Calculated properties

When AlInB2Sb3As (Cm) is calculated with r2SCAN+rVV10, the average distance between In and its 4 nearest neighbours is 2.662 Å and the average distance between Al and its 4 nearest neighbours is 2.548 Å.

When ordered Al0.25In0.5Ga0.25P0.75Sb0.25 (Pm) is calculated with hybrid DFT (HSE06), the average distance between In and its 4 nearest neighbours is 2.584 Å and the average distance between Al and its 4 nearest neighbours is 2.484 Å.

We ran DFT-PBEsol on La3Cu4Al2In2 (Fmm2) and found that its average distance between In and its 4 nearest neighbours is 2.662 Å.

When AlIn2Ga5As7Sb (Pm) is calculated with DFT (r2SCAN), the average distance between In and its 4 nearest neighbours is 2.638 Å and the average distance between Al and its 4 nearest neighbours is 2.522 Å.